{"compound": "ordered Hf0.25Zr0.5Ti0.25N", "space_group": "Pmm2, no. 25", "system": "under biaxial strain of -2% in the (001) plane", "method": "PBEsol", "theoretical bandgap [eV]": 0.00}
{"compound": "Fe3 Ge6 Lu1 Y2", "space_group": "Cmmm, no. 65", "method": "PBE", "formation enthalpy [eV/atom]": -0.51}
{"compound": "Cd1 In2 O6 Zn2", "space_group": "R3m, no. 160", "system": "under biaxial strain of -0.8% in the (11-20) plane", "method": "PBEsol", "strain energy [meV/atom]": 0.997, "avg. in-plane stress (+ = tension) [GPa]": -1.320}
{"compound": "wurtzite GaAs", "space_group": "P63mc", "method": "GW (G₀W₀@PBEsol)", "theoretical lowest direct bandgap [eV]": 1.153, "experimental value": "GaAs (cubic, F-43m): band gap = 1.4 eV (298 K)"}
{"compound": "Co2Ni3Si10", "space_group": "Immm", "system": "+1% biaxial strain in the (001) plane", "method": "PET-OMat-S (machine-learned potential)", "volume per atom [A^3/atom]": 13.1}
{"compound": "Al2 In4 P5 Sb1", "space_group": "Pm, no. 6", "method": "HSE06@PBE", "theoretical bandgap [eV]": 0.98}
{"compound": "MnP-type FeP", "space_group": "Pnma, no. 62", "method": "vdW-DF-C09", "net spin moment [Bohr magnetons per atom]": 0.00}
{"compound": "Ba3 Hf1 Nb2 O9", "space_group": "P4/mmm, no. 123", "method": "SevenNet-l3i5 (machine-learned potential)", "lowest optical phonon frequency at Γ (imaginary shown as negative) [cm⁻¹]": 64.12}
{"compound": "As2 In6 P3 Sb1", "space_group": "P3m1, no. 156", "system": "under biaxial strain of -1% in the (0001) plane", "method": "PW91", "volume per atom [A^3/atom]": 29.1}
{"compound": "NbMn2 Laves phase", "method": "r²SCAN", "density of states within about 0.4 eV of the Fermi energy [states/eV per atom]": 1.372}
{"compound": "Au2 In1", "space_group": "P63/mmc, no. 194", "system": "P = 10 GPa", "method": "r²SCAN", "lattice constant a [Å]": 4.675, "c lattice constant [Å]": 5.639, "density ρ [g/cc]": 15.83, "mean nearest-neighbour (NN) spacing [Å]": 2.739, "smallest first-neighbour distance of indium [Å]": 2.699, "distance from In to its farthest first-shell neighbor [Å]": 3.045}
{"compound": "Ga1 Li1 O4 Si1", "space_group": "C2/m, no. 12", "system": "P = 12 GPa", "method": "PBEsol", "theoretical lowest direct bandgap [eV]": 4.213}
{"compound": "beta-Pt2Si", "system": "under biaxial strain of -1.5% in the (0001) plane", "method": "rev-vdW-DF2", "density of states within about 0.2 eV of the Fermi energy [states/eV per atom]": 0.216}
{"compound": "N5 V8", "space_group": "Cmmm, no. 65", "system": "lattice parameters set to Nb8N5 values", "method": "PBE", "mean nearest-neighbour (NN) spacing [Å]": 2.100, "average distance from the V site to its first coordination shell [Å]": 2.162}
{"compound": "Mo1 Re1 S1 Se3", "space_group": "P3m1, no. 156", "method": "PBE", "net spin moment [Bohr magnetons per atom]": 0.03}
{"compound": "Ta2W2Se5Te3", "space_group": "P3m1", "method": "r²SCAN", "remark": "doubtful: the average over energy may be far from the value at the Fermi level itself, and can even change the other way", "density of states within about 0.4 eV of the Fermi energy [states/eV per atom]": 0.423}
{"compound": "K2NiF4-type Sr2RuO4", "method": "PBE", "net spin moment [Bohr magnetons per atom]": 0.06}
{"compound": "W", "method": "LDA", "stiffness matrix element C44 [GPa]": 151.6, "νH": 0.296, "speed of sound (longitudinal, polycrystalline) [km s⁻¹]": 5.283, "transverse wave speed cT in a polycrystalline solid [km s⁻¹]": 2.845, "Debye temperature ΘD from the average sound velocity [K]": 379.3, "experimental value": "C44 = 151 GPa (bcc, single crystal, 298 K), Poisson's ratio = 0.27 (298 K, typical handbook value, wrought metal), longitudinal speed of sound = 5.18 km/s (ultrasonic), transverse speed of sound = 2.9 km/s, Debye temperature = 400 K (bcc)"}
{"compound": "Al4 Ni3", "space_group": "C2/m, no. 12", "method": "PBE", "theoretical bandgap [eV]": 0.00}
{"compound": "β-Mg3As2", "system": "under biaxial strain of +2% in the (10-10) plane", "method": "HSE06@PBE", "theoretical lowest direct bandgap [eV]": 1.621, "experimental value": "unstrained Mg3As2 (cubic, Ia-3): band gap = 2.6 eV"}
{"compound": "ordered EuTe0.5Se0.5", "space_group": "R-3m, no. 166", "method": "PBE", "formation enthalpy [eV/atom]": -1.86}
{"compound": "Al1 Ga1 Mg3 O6", "space_group": "R3m, no. 160", "system": "+0.5% [0001] uniaxial strain", "method": "r²SCAN", "remark": "doubtful", "hole eff. mass (directional harmonic avg.) [m0]": 3.091}
{"compound": "ScGaAlN3", "space_group": "Imm2", "method": "RPBE", "hole eff. mass (directional harmonic avg.) [m0]": 0.485}
{"compound": "Hf1 N8 Si5", "space_group": "I-4, no. 82", "method": "PBE", "lowest optical phonon frequency at Γ (imaginary shown as negative) [cm⁻¹]": 73.73, "average high-frequency dielectric constant": 5.284}
{"compound": "V1 W4", "space_group": "Fmmm, no. 69", "method": "PET-OMAD-S (machine-learned potential)", "lowest optical phonon frequency at Γ (imaginary shown as negative) [cm⁻¹]": 72.63}
{"compound": "C3 Pb1 Si3 Sn1", "space_group": "P3m1, no. 156", "method": "optB88-vdW", "remark": "doubtful: it includes the strain energy of another functional's geometry", "formation enthalpy [eV/atom]": 0.20}
{"compound": "CdZnTe2", "space_group": "P3m1", "method": "PET-OMAD-S (machine-learned potential)", "arithmetic mean of the Voigt and Reuss shear moduli [GPa]": 17.28, "aggregate Young's modulus Y (VRH) [GPa]": 45.71, "stiffness matrix element C11 [GPa]": 64.64, "stiffness matrix element C12 [GPa]": 33.47, "stiffness matrix element C13 [GPa]": 26.61, "stiffness matrix element C33 [GPa]": 85.20}
{"compound": "Mg2 Pb3 S4 Se1", "space_group": "Imm2, no. 44", "method": "LDA", "volume per atom [A^3/atom]": 22.6}
{"compound": "chalcopyrite LiInTe2", "method": "PBE", "lowest optical phonon frequency at Γ (imaginary shown as negative) [cm⁻¹]": 43.48}
{"compound": "Lu1 O6 Sc1 Y2", "space_group": "P3m1, no. 156", "system": "(0001) biaxial strain, ε∥ = +1.5%, ε⊥ = 0", "method": "SevenNet-0 (machine-learned potential)", "strain energy [meV/atom]": 7.153, "avg. in-plane stress (+ = tension) [GPa]": 5.666}
{"compound": "CdC2Se2", "space_group": "Pc", "method": "PBEsol+D3(BJ)", "remark": "doubtful", "density of states within about 0.2 eV of the Fermi energy [states/eV per atom]": 0.073}
{"compound": "ordered NiSi0.25Ge0.75", "space_group": "Pm, no. 6", "system": "+2% [010] uniaxial strain", "method": "PET-OMat-S (machine-learned potential)", "volume per atom [A^3/atom]": 13.3}